Simulation summary

MgHfMoO₆ (P4₂nm, tetragonal); HSE06 hybrid DFT; calculated minimum direct band gap 3.08 eV; calculated band gap with SOC 3.08 eV; calculated direct band gap with SOC 3.08 eV
CoAlOsO₆ (P3̄1c, trigonal); HSE06 hybrid DFT; calculated minimum direct band gap 0.35 eV
caesium beryllium phosphate (CsBePO₄) (Pnma, orthorhombic); HSE06 hybrid DFT; calculated minimum direct band gap 7.12 eV; calculated band gap with SOC 7.13 eV
AgGaOS (P2₁/c, monoclinic); HSE06 hybrid DFT; calculated minimum direct band gap 2.07 eV; calculated band gap with SOC 1.91 eV
HfNb₄S₈ (P6₃/mmc, hexagonal); HSE06 hybrid DFT; calculated minimum direct band gap 0.77 eV; calculated band gap with SOC 0.37 eV; calculated direct band gap with SOC 0.68 eV
RbCrP₂O₇ (P2₁/c, monoclinic); HSE06 hybrid DFT; calculated minimum direct band gap 5.04 eV
Al₂SiSe (I4̄2d, tetragonal); HSE06 hybrid DFT; calculated minimum direct band gap 1.97 eV; calculated band gap with SOC 1.77 eV
Na₃Y₃HfSe₈ (R3̄m, rhombohedral); HSE06 hybrid DFT; calculated minimum direct band gap 2.30 eV; calculated band gap with SOC 2.13 eV; calculated direct band gap with SOC 2.13 eV